When the gas-phase reaction SbMe3 + HF → SbMe2F + CH4 is calculated with r2SCAN-D4//PBE0-D3(BJ) (remark: not checked against measurements; the barrier from the reactants' complex may be much higher), the ΔH‡ (298 K), one step, relative to separated reactants is 104.0 kJ/mol. When a surface O atom (bonded to H and Si, and to Hf of the adsorbate; 0.2 Å below the adsorbate-free surface's top heavy atom) beside the adsorbed product of the step In-O-H* + HfCl4 → In-O-HfCl3* + HCl (earlier: InMe3 binds at O-H and loses Me as CH4, then H2O replaces the grafted group's Me with OH, releasing CH4 (twice)) on SiO2(101) (α-cristobalite, single SiOH: 4.9 nm⁻²) (θ = 0.61 nm⁻²) is calculated with PBEsol ΔSCF on r2SCAN+rVV10 geometries (remark: its lab check passed, but had no case like this; the product may have lower forms), the O 1s core-electron binding energy (CEBE) from the adsorbate-free substrate's vacuum level on a scale anchored to one measured line is 539.44 eV and the O 1s chemical shift referenced to the substrate's own O 1s line is 1.50 eV.